Computed values

Compound	Symmetry	Functional	Result
monoclinic NiAsP	P21/c	DFT (r2SCAN)	number of electrons in occupied 3p states per P atom 3.5; P 3p-band center vs. EF (occupied states) -4.19 eV
trigonal barium nickel osmium oxide (Ba2NiOsO6)	P-3m1	r²SCAN+U	number of electrons in occupied 2p states per O atom 5.1; O 2p-band center vs. EF (occupied states) -3.60 eV
orthorhombic intermetallic BaYSn3	Cmcm	DFT (r2SCAN)	number of electrons in occupied 5p states per Sn atom 3.1; Sn 5p-band center vs. EF (occupied states) -2.49 eV
orthorhombic intermetallic ScMgNi	Cmcm	DFT (r2SCAN)	number of electrons in occupied 3d states per Sc atom 2.0; Sc 3d-band center vs. EF (occupied states) -1.94 eV; number of electrons in occupied 3d states per Ni atom 8.9; Ni 3d-band center vs. EF (occupied states) -2.04 eV
orthorhombic barium cerium manganese nitride (BaCe2MnN4)	Cmcm	DFT (r2SCAN)	number of electrons in occupied 3d states per Mn atom 5.2; mean energy of the filled manganese 3d states measured from the valence band edge -2.92 eV; number of electrons in occupied 2p states per N atom 4.1; mean energy of the filled nitrogen 2p states measured from the valence band edge -2.78 eV
Li6CoCl8 Suzuki phase	-	r²SCAN+U	number of electrons in occupied 3d states per Co atom 7.2; mean energy of the filled cobalt 3d states measured from the valence band edge -2.78 eV; number of electrons in occupied 3p states per Cl atom 5.7; mean energy of the filled chlorine 3p states measured from the valence band edge -1.90 eV
Cs2HgPu3O12	P-1	r²SCAN+U	number of electrons in occupied 5f states per Pu atom 4.8; mean energy of the filled plutonium 5f states measured from the valence band edge -1.99 eV; number of electrons in occupied 2p states per O atom 4.5; mean energy of the filled oxygen 2p states measured from the valence band edge -2.40 eV
Tl3Ac2PuS6	C2/m	r²SCAN+rVV10	number of electrons in occupied 6s states per Tl atom 1.9; mean energy of the filled thallium 6s states measured from the valence band edge -4.73 eV; number of electrons in occupied 6p states per Tl atom 0.9; number of electrons in occupied 6d states per Ac atom 1.7; number of electrons in occupied 5f states per Ac atom 0.4; mean energy of the filled actinium 5f states measured from the valence band edge -2.88 eV
orthorhombic intermetallic V3Ru3Ir2	Pmmm	DFT (r2SCAN)	number of electrons in occupied 3d states per V atom 3.8; V 3d-band center vs. EF (occupied states) -2.21 eV; number of electrons in occupied 4d states per Ru atom 7.3; Ru 4d-band center vs. EF (occupied states) -2.97 eV; number of electrons in occupied 5d states per Ir atom 7.9; Ir 5d-band center vs. EF (occupied states) -3.53 eV
trigonal bismuth gold selenide (BiAuSe)	P3m1	r²SCAN+rVV10	number of electrons in occupied 6s states per Bi atom 1.9; Bi 6s-band center vs. EF (occupied states) -11.08 eV; number of electrons in occupied 6p states per Bi atom 2.8; Bi 6p-band center vs. EF (occupied states) -3.75 eV; number of electrons in occupied 5d states per Au atom 9.5; Au 5d-band center vs. EF (occupied states) -4.88 eV
rhombohedral rubidium magnesium mercury fluoride (Rb2Mg3HgF12)	R-3m	DFT (r2SCAN)	number of electrons in occupied 4p states per Rb atom 6.0; mean energy of the filled rubidium 4p states measured from the valence band edge -7.55 eV; number of electrons in occupied 5d states per Hg atom 9.3; mean energy of the filled mercury 5d states measured from the valence band edge -5.94 eV; number of electrons in occupied 2p states per F atom 5.7; mean energy of the filled fluorine 2p states measured from the valence band edge -1.76 eV
tetragonal intermetallic HfTi2Ga2	P4/mbm	DFT (r2SCAN)	number of electrons in occupied 5d states per Hf atom 3.0; Hf 5d-band center vs. EF (occupied states) -1.48 eV; number of electrons in occupied 3d states per Ti atom 2.9; Ti 3d-band center vs. EF (occupied states) -1.25 eV; number of electrons in occupied 4s states per Ga atom 1.1; Ga 4s-band center vs. EF (occupied states) -6.76 eV
ZnCoF5	P21/c	r²SCAN+U	number of electrons in occupied 3d states per Zn atom 9.9; mean energy of the filled zinc 3d states measured from the valence band edge -2.93 eV; number of electrons in occupied 3d states per Co atom 6.6; mean energy of the filled cobalt 3d states measured from the valence band edge -4.41 eV; number of electrons in occupied 2p states per F atom 5.7; mean energy of the filled fluorine 2p states measured from the valence band edge -2.43 eV
Ca2GaTcO6	P21/c	DFT (r2SCAN)	number of electrons in occupied 4s states per Ga atom 0.5; Ga 4s-band center vs. EF (occupied states) -7.64 eV; number of electrons in occupied 4p states per Ga atom 0.7; Ga 4p-band center vs. EF (occupied states) -5.46 eV; number of electrons in occupied 4d states per Tc atom 4.6; Tc 4d-band center vs. EF (occupied states) -4.44 eV
orthorhombic intermetallic Zr3Pt3ZnAl2	Amm2	DFT (r2SCAN)	number of electrons in occupied 4d states per Zr atom 3.0; Zr 4d-band center vs. EF (occupied states) -2.65 eV; number of electrons in occupied 5d states per Pt atom 8.9; Pt 5d-band center vs. EF (occupied states) -4.20 eV; number of electrons in occupied 3d states per Zn atom 9.9; Zn 3d-band center vs. EF (occupied states) -7.31 eV
Ca2GaNbO6	C2/m	DFT (r2SCAN)	number of electrons in occupied 2p states per O atom 5.1; mean energy of the filled oxygen 2p states measured from the valence band edge -1.94 eV